First-principles data

Crystal; System; Method; Remark; Result
GaAs(110) with full OH coverage of the surface Ga sites and full H coverage of the surface As sites (one per site); reaction O-H* + ZnEt2 → O-ZnEt* + C2H6 (first ligand exchange), surface cell area 1.35 nm²; r2SCAN+rVV10; -; "q_Bader of the reacting O atom at the TS -1.25 e; q_Bader of the reacting H atom at the TS 0.44 e; q_Bader of the reacting Zn atom at the TS 1.04 e; q_Bader of the reacting C atom at the TS -0.36 e"
hydroxylated hexagonal La2O3(0001) with a surface OH concentration of 10.0 × 10¹⁴ cm⁻²; reaction O-H* + AlEt3 → O-AlEt2* + C2H6 (first ligand exchange), surface cell area 1.20 nm²; r2SCAN+rVV10; -; "q_Bader of the reacting O atom at the TS -1.46 e; q_Bader of the reacting H atom at the TS 0.53 e; q_Bader of the reacting Al atom at the TS 2.46 e; q_Bader of the reacting C atom at the TS -0.47 e"
hydroxylated rutile-SnO2(110) carrying 4.7 terminal OH nm⁻² and 4.7 bridging OH nm⁻²; "reaction O-H* + O-SnMe(NMe2)2* → (O)2SnMe(NMe2)* + HNMe2 (later ligand exchange; following O-H* + SnMe(NMe2)3 → O-SnMe(NMe2)2* + HNMe2; the grafted Sn is bonded to one O and one OH of the surface), surface cell area 1.29 nm²"; r2SCAN+rVV10; sensitive to the slab's thickness; "q_Bader of the reacting O atom at the TS -1.28 e; q_Bader of the reacting H atom at the TS 0.61 e; q_Bader of the reacting Sn atom at the TS 2.12 e; q_Bader of the reacting N atom at the TS -1.19 e"
fluorinated anatase TiO2(101) surface with terminal and bridging F densities of 5.2 and 5.2 nm⁻²; etch step *TiF2 + HCl(g) → *TiF2-Cl + H (on 1 O) (HCl splitting its H-Cl bond), 1.16 nm² supercell; r2SCAN+rVV10; charges from the smooth valence density; "q_Bader(reacting O) at the TS -1.26 e; q_Bader(reacting Ti) at the TS 2.36 e; q_Bader(reacting Cl) at the TS -0.49 e; q_Bader(reacting H) at the TS 0.54 e"